Simulation summary

r2SCAN+rVV10//rev-vdW-DF2 gives the reaction TiF4* → TiF3* + F* on Si-terminated C54-TiSi2(111) (remark: the same calculation in rev-vdW-DF2 missed its lab check; an earlier saddle may be higher) an activation energy (E$_a$) relative to the adsorbed reactant state of 0.16 eV and an apparent activation barrier, referenced to the gas-phase reactant of -0.12 eV.
RPBE//rev-vdW-DF2 gives the reaction CoCp2* → Co(cyclo[CCHCHCHCH])(Cp)* + H* on Co/Si-terminated CoSi(100) precovered with 20.5 Co per nm² (slab area 1.56 × 10⁻¹⁴ cm² per cell) (remark: may include the slab's own magnetism; it may split as it lands) an activation energy (E$_a$) relative to the adsorbed reactant state of 1.09 eV.
r2SCAN+rVV10//rev-vdW-DF2 gives CH$_2$CC* → CHCC* + H* on Ru(10$\bar{1}$5) (remark: the same calculation in rev-vdW-DF2 missed its lab check) an activation energy (E$_a$) relative to the adsorbed reactant state of 0.86 eV.
RPBE//rev-vdW-DF2 gives dissociation of adsorbed C$_2$H$_4$ into adsorbed CH$_2$CH and an adsorbed H atom on Ni-terminated δ-Ni$_2$Si(100) (axes b < a < c) an activation energy (E$_a$) relative to the adsorbed reactant state of 1.14 eV and an apparent activation barrier, referenced to the gas-phase reactant of 0.35 eV.